With HSE06 on r2SCAN geometries, we obtain for an O atom (bonded to 2 In and 1 Zn; 2.70 Å from the defect) at an O vacancy holding one H (charge +1; as H on metal; the missing O was bonded to 1 In, 1 Ga and 2 Zn; nearest metals Zn at 1.8 Å, In at 2.2 Å, Zn at 2.3 Å, Zn at 3.0 Å and Ga at 3.1 Å) in amorphous InGaZnO4 generated with a cooling rate of 3 K/ps (remark: such values missed their lab check; a learned potential made the glass) a ¹⁷O C_Q of 5.61 MHz.
Calculations on an O atom (bonded to 1 In and 3 Zn at 1.97 to 2.11 Å) in amorphous In-Zn oxide (In:Zn = 1:3) (defect-free, quenched sample 1) with r2SCAN with semicore states (remark: such values missed their lab check; a learned potential made the glass) yield a ¹⁷O C_Q of -2.38 MHz.
With HSE06 on r2SCAN geometries, we obtain for an O atom (bonded to 3 In; 2.93 Å from the defect) at an O vacancy holding one H (charge +1; as H on metal; the missing O was bonded to 3 In and 1 Zn; nearest metals In at 2.1 Å, In at 2.3 Å, Zn at 2.4 Å, In at 2.7 Å and Zn at 3.1 Å) in a-InGaZnO (In:Ga:Zn = 4:2:3) (remark: such values missed their lab check; a learned potential made the glass) a ¹⁷O C_Q of 5.20 MHz.
With HSE06 on r2SCAN geometries, we obtain for an O atom (bonded to 4 In; 2.65 Å from the defect) at an O vacancy (charge +2; the missing O was bonded to 4 In; nearest metals In at 2.3 Å, In at 2.4 Å, In at 2.4 Å, In at 2.8 Å and In at 3.4 Å) in a-InGaZnO (In:Ga:Zn = 10:1:1) (remark: such values missed their lab check; a learned potential made the glass) a ¹⁷O C_Q of 1.91 MHz.
With HSE06 on r2SCAN geometries, we obtain for an O atom (bonded to 2 In and 1 Ga; 3.57 Å from the defect) at interstitial H (charge +1; as a hydroxyl; nearest metals Ga at 2.4 Å, In at 2.4 Å, Ga at 2.6 Å, Ga at 2.6 Å and In at 2.8 Å) in amorphous InGaO_x (In/Ga = 2/1) (remark: such values missed their lab check; a learned potential made the glass; includes a lasting rearrangement of the glass) a ¹⁷O C_Q of 5.18 MHz.
Calculations on an O atom (bonded to 3 Ga at 1.90 to 2.09 Å) in Ga2O3 with an amorphous structure (no defects, quench #4) with HSE06 on r2SCAN geometries (remark: such values missed their lab check; a learned potential made the glass) yield a ¹⁷O C_Q of 4.95 MHz.
Calculations on an O atom (bonded to 4 In; 3.76 Å from the defect) at interstitial H (charge +1; as a hydroxyl; nearest metals Zn at 2.5 Å, In at 2.7 Å, In at 2.8 Å, In at 3.2 Å and In at 3.2 Å) in a-InGaZnO (In:Ga:Zn = 2:1:1) with DFT (r2SCAN) (remark: such values missed their lab check; a learned potential made the glass) yield a ¹⁷O C_Q of 3.59 MHz and an asymmetry parameter η of the electric field gradient tensor of 0.50.
With HSE06 on r2SCAN geometries, we obtain for an O atom (bonded to 1 In and 2 Ga; 2.89 Å from the defect) at interstitial H (charge -1; as H on metal; nearest metals Ga at 1.5 Å, Zn at 2.6 Å, Ga at 3.0 Å, Ga at 3.0 Å and Ga at 3.1 Å) in a-InGaZnO (In:Ga:Zn = 1:3:2) (remark: such values missed their lab check; a learned potential made the glass; usually not the lowest form at this charge) a ¹⁷O C_Q of 5.02 MHz.
With DFT (r2SCAN), we obtain for an O atom (bonded to 3 In and 1 Zn; to 2 In and 2 Zn without the defect; 2.08 Å from the defect) at an O vacancy holding one H (charge -1; as H on metal; the missing O was bonded to 1 In, 1 Ga and 2 Zn; nearest metals Zn at 2.0 Å, Ga at 2.0 Å, In at 2.1 Å, Zn at 2.3 Å and Zn at 3.4 Å) in a-InGaZnO (In:Ga:Zn = 1:1:2) (remark: such values missed their lab check; a learned potential made the glass; it may ionize in a larger cell; metals trap two of the electrons, and in HSE06 such forms are almost never as stable as charge +1) a ¹⁷O C_Q of 1.55 MHz and an asymmetry parameter η of the electric field gradient tensor of 0.88.
Calculations on an O atom (bonded to 1 In and 2 Ga; 3.39 Å from the defect) at an O vacancy (charge +2; the missing O was bonded to 1 In and 2 Ga; nearest metals Ga at 2.0 Å, Ga at 2.1 Å, In at 2.2 Å, Ga at 3.2 Å and In at 3.2 Å) in amorphous InGaO_x (In/Ga = 3/1) with HSE06 on r2SCAN geometries (remark: such values missed their lab check; a learned potential made the glass) yield a ¹⁷O C_Q of 5.71 MHz.
With LAK on r2SCAN geometries, we obtain for an O atom (bonded to 2 In and 2 Zn; 3.30 Å from the defect) at an O vacancy holding one H (charge +1; as H on metal; the missing O was bonded to 2 In, 1 Ga and 1 Zn; nearest metals Ga at 2.0 Å, In at 2.3 Å, In at 2.5 Å, Zn at 2.5 Å and In at 3.4 Å) in a-InGaZnO (In:Ga:Zn = 5:1:3) (remark: such values missed their lab check; a learned potential made the glass) a ¹⁷O C_Q of 3.48 MHz.
With LAK on r2SCAN geometries, we obtain for an O atom (bonded to 2 In and 1 Ga at 1.86 to 2.21 Å) in a-InGaZnO (In:Ga:Zn = 5:1:6) (no defects, quench #3) (remark: such values missed their lab check; a learned potential made the glass) a ¹⁷O C_Q of 2.56 MHz.
With HSE06 on r2SCAN geometries, we obtain for an O atom (bonded to 3 In and 1 Zn; 3.80 Å from the defect) at interstitial H (charge +1; as a hydroxyl; nearest metals In at 2.4 Å, In at 2.6 Å, In at 2.8 Å, In at 2.9 Å and In at 3.4 Å) in amorphous In-Ga-Zn oxide (In:Ga:Zn = 3:1:2) (remark: such values missed their lab check; a learned potential made the glass) a ¹⁷O C_Q of 4.36 MHz.
With LAK on r2SCAN geometries, we obtain for an O atom (bonded to 3 In and 1 Ga at 1.93 to 2.39 Å) in amorphous InGaO_x (In/Ga = 1/1) (no defects, quench #2) (remark: such values missed their lab check; a learned potential made the glass) a ¹⁷O C_Q of -1.33 MHz.
Calculations on an O atom (neighbours Zn at 1.91 Å (which has 4 O), Ga at 1.95 Å (6 O), Ga at 1.97 Å (4 O); 2.42 Å from the defect) at interstitial H (charge -1; as H on metal; nearest metals In at 1.8 Å, Ga at 1.9 Å, Zn at 3.3 Å, In at 3.4 Å and In at 3.4 Å) in amorphous In-Ga-Zn oxide (In:Ga:Zn = 2:2:1) with LAK on r2SCAN geometries (remark: such values missed their lab check; a learned potential made the glass; usually not the lowest form at this charge; includes a lasting rearrangement of the glass) yield a ¹⁷O C_Q of 4.84 MHz and an asymmetry parameter η of the electric field gradient tensor of 0.69.
Calculations on an O atom (neighbours Zn at 1.94 Å (which has 4 O), Zn at 1.95 Å (4 O), In at 2.02 Å (3 O); 2.99 Å from the defect) at an O vacancy holding one H (charge -1; as H on metal; the missing O was bonded to 3 In and 1 Ga; nearest metals In at 2.2 Å, In at 2.2 Å, Ga at 2.6 Å, In at 2.9 Å and In at 3.0 Å) in amorphous In-Ga-Zn oxide (In:Ga:Zn = 4:1:1) with LAK on r2SCAN geometries (remark: such values missed their lab check; a learned potential made the glass; metals trap two of the electrons, and in HSE06 such forms are almost never as stable as charge +1; includes a lasting rearrangement of the glass; the sign means little, as η is near 1) yield a ¹⁷O C_Q of 3.87 MHz and an asymmetry parameter η of the electric field gradient tensor of 0.92.
With HSE06 on r2SCAN geometries, we obtain for an O atom (bonded to 4 Zn; 3.28 Å from the defect) at an O vacancy holding two H (charge +2; as one H on metal and a hydroxyl; the missing O was bonded to 1 Ga and 2 Zn; nearest metals Ga at 1.8 Å, Zn at 1.9 Å, Zn at 2.9 Å, Ga at 3.3 Å and Zn at 3.4 Å) in a-InGaZnO (In:Ga:Zn = 1:1:4) (remark: such values missed their lab check; a learned potential made the glass) a ¹⁷O C_Q of 1.49 MHz.
Calculations on an O atom (bonded to 5 In; to 4 In without the defect; 3.98 Å from the defect) at interstitial H (charge +1; as a hydroxyl; nearest metals In at 2.6 Å, In at 2.6 Å, In at 2.9 Å, In at 3.0 Å and In at 3.2 Å) in In2O3 with an amorphous structure with DFT (r2SCAN) (remark: such values missed their lab check; a learned potential made the glass) yield a ¹⁷O C_Q of -1.95 MHz and an asymmetry parameter η of the electric field gradient tensor of 0.81.
With HSE06 on r2SCAN geometries, we obtain for an O atom (bonded to 1 In and 2 Zn; to 1 In and 3 Zn without the defect; 2.16 Å from the defect) at an O vacancy (charge +2; the missing O was bonded to 4 Zn; nearest metals Zn at 1.9 Å, Zn at 2.3 Å, Zn at 2.3 Å, Zn at 2.6 Å and Zn at 3.1 Å) in amorphous InZnO_x (In/Zn = 1/5) (remark: such values missed their lab check; a learned potential made the glass) a ¹⁷O C_Q of 3.75 MHz.
Calculations on an O atom (bonded to 2 In and 1 Ga; 3.22 Å from the defect) at an O vacancy holding one H (charge -1; as H on metal; the missing O was bonded to 1 In and 2 Ga; nearest metals In at 1.6 Å, Ga at 1.7 Å, Ga at 2.0 Å, Zn at 3.4 Å and In at 3.8 Å) in a-InGaZnO (In:Ga:Zn = 1:2:1) with DFT (r2SCAN) (remark: such values missed their lab check; a learned potential made the glass; metals trap two of the electrons, and in HSE06 such forms are almost never as stable as charge +1; the sign means little, as η is near 1) yield a ¹⁷O C_Q of 4.48 MHz and an asymmetry parameter η of the electric field gradient tensor of 0.96.
With HSE06 on r2SCAN geometries, we obtain for an O atom (bonded to 4 In at 2.10 to 2.20 Å) in amorphous InZnO_x (In/Zn = 2/1) (no defects, quench #1) (remark: such values missed their lab check; a learned potential made the glass) a ¹⁷O C_Q of -2.43 MHz.